[BEEF-vdW] Co₃PdNi₃ (I4mm), neutral Ni-site vacancy (V_{Ni}) (next to 8 Co and 4 Ni), supercell size: 35 atoms: density of states within about 0.4 eV of the Fermi level = 1.224 states/eV per atom, spin polarisation near the Fermi level = -69.74 %, net spin moment of the cell = 35.67 μB, largest spin moment on one atom = 1.833 μB